At the DFT-LDA level, polar orthorhombic (Pca21) Hf0.5Zr0.5O2 ((001) film at +1% biaxial strain, one quasi-random Hf16Zr16O64 cell, uniform polarization reversal with oxygen crossing the cation planes, through Pbcm) (remark: the same calculation in r2SCAN+rVV10 missed its lab check; real films switch at far lower fields) shows an ideal coercive field from the steepest point of the switching energy profile, forward of 15.7 MV/cm and an intrinsic switching field from the maximum slope of the energy path, backward of 15.7 MV/cm.
At the ωB97M-V//ωB97X-D3(BJ) level, the gas-phase dissociative ionization e⁻ + TiCp2Cl2 → TiCpCl2⁺ + Cp + 2 e⁻ (remark: not checked against measurements) shows a thermodynamic energy threshold E_thr at 0 K of 10.05 eV.
According to r2SCAN meta-GGA, a Zn atom (neighbours O at 1.89, 1.91, 2.12 and 2.15 Å; H at 1.71 Å; nearest metal Ga at 2.85 Å; 1.71 Å from the defect) at interstitial H (charge 0; as H on metal; nearest metals Zn at 1.7 Å, Zn at 1.7 Å, Ga at 2.5 Å, Zn at 2.9 Å and In at 3.4 Å) in amorphous In-Ga-Zn oxide (In:Ga:Zn = 1:3:6) (remark: a learned potential made the glass; the structure isn't a minimum in HSE06; this form is never the stable one in HSE06) has an integrated s spin density within the atom's PAW sphere of -0.012 electrons, a p-orbital spin population in the atom's PAW sphere of 0.005 electrons and a d component of the site-projected spin magnetisation (PAW sphere) of 0.082 electrons.
According to DLPNO-CCSD(T)/CBS//B3LYP-D4 plus ωB97M-V/SMD solvation, Si-H bond breaking by aqueous OH⁻ etchant on silicon (Si(SiH3)2F-H cluster model) (3 additional explicit water molecules, 1 M etchant, associative mechanism) (remark: this method missed its lab check) has a G_rel of the reactant complex (RC) at 25 °C, with the infinitely separated reactants set to zero of 41.3 kJ mol⁻¹, a free energy of the adduct intermediate relative to the isolated reactants at 25 °C of -12.4 kJ mol⁻¹, a Gibbs free energy of TS2 (Si–H cleavage and 2 H transfers) relative to the separated reactants at 25 °C of 41.3 kJ mol⁻¹ and a G(product complex) − G(separated reactants) at 25 °C of -94.1 kJ mol⁻¹.
According to RPBE ΔSCF on r2SCAN+rVV10 geometries, a C atom (bonded to 2 H and 2 C; C-C 1.52 to 1.53 Å) of intact adsorbed HexSH on Mo(110), with half a layer of O in threefold hollows (2×1) (coverage 0.89 per nm²) (remark: its lab check passed, but had no case like this; at best metastable, as a reacted form is lower; the hole is probably overscreened in this small cell) has a BE(C 1s) relative to the Fermi edge with single-line experimental calibration of 285.53 eV.
According to HSE06 hybrid DFT, Tc on Ga's site in InGaZnO4 [P2/m] (with its cations ordered, in its lowest form at each charge) (remark: the supercell may bias an open shell's anisotropy; not checked against measurements) has a change in charged-state formation energy at EF = VBM, q = +2, hydrostatic ΔV/V = -1.5% of 159 meV, a change in charged-state formation energy at EF = VBM, q = +2, hydrostatic ΔV/V = +1.5% of -153 meV, a formation energy at -2% (001) biaxial strain relative to the unstrained crystal, charge state +2, Fermi level at the valence band maximum of -132 meV, a formation energy at +2% (001) biaxial strain relative to the unstrained crystal, charge state +2, Fermi level at the valence band maximum of 119 meV, a ΔE^f (q = +2, EF = Ev, σ ∥ [100], ε = -1%) of -2 meV and a ΔE^f (q = +2, EF = Ev, σ ∥ [100], ε = +1%) of -1 meV.
At the rev-vdW-DF2 level, AlH(N(CH3)2)* → AlH* + N(CH3)2* on Al/Ni-terminated NiAl(110) shows a stretched Al-N bond length in the TS geometry (bond breaking) of 2.89 angstrom, a magnitude of the TS imaginary frequency with the slab atoms held fixed of 124 cm^-1, a net atomic Bader charges summed over the adsorbate in the transition state of 0.14 e and a zero-point energy correction to the forward activation energy of -0.04 eV.
At the BEEF-vdW on rev-vdW-DF2 geometries level, an ordered monolayer of the thiol C18H38S (R-SH → RS* + ½ H2, R = octadecyl) on bare Ir(111) (4.49 molecules per nm², 2 per cell) (remark: this kind of calculation missed its lab check; such changes were mostly too negative) shows a Φ_coated − Φ_uncoated of -1.95 eV.